Simulation summary

At the DFT-PBEsol level, B4 Ta2 Ti1 Zr1 in No. 25 shows a density of states N(E) averaged over approximately EF ± 0.2 eV of 0.380 states/eV per atom, a G_Hill of 192.4 GPa, a Young's modulus (Voigt–Reuss–Hill average) of 457.7 GPa, a Poisson's ratio νH in the Hill approximation of 0.190, an aggregate compressional wave velocity VP of 7.128 km s⁻¹ and a S-wave velocity of the polycrystalline material of 4.412 km s⁻¹.